With finite-field PBEsol, we obtain for those unreacted Ge-H bonds that were held in place (9 per cell) around the step SiH4(g) → SiH3* + H* (at two bonded surface atoms (bare Ge and bare Ge)) on otherwise hydrogen-terminated Ge(110) surface (1.4 nm² cell) (remark: not checked against measurements; each bond is taken as a local mode) a sum of the infrared intensities of their stretching vibrations before the step, for light polarized along the surface normal of 133 km/mol. With finite-field PBEsol, we obtain for those unreacted O-H bonds that were held in place (2 per cell) around the step Ga-O-H* + HfCl4 → Ga-O-HfCl3* + HCl (earlier: GaMe3 binds at O-H and loses Me as CH4, then H2O replaces the grafted group's Me with OH, releasing CH4 (twice)) on α-cristobalite SiO2(101) with a single-silanol density of 4.9 nm⁻² (1.6 nm² cell) (remark: not checked against measurements; another conformer than in r2SCAN+rVV10; the product may have lower forms; each bond is taken as a local mode) a total integrated IR intensity of their stretching bands after the step (out-of-plane polarization) of 263 km/mol.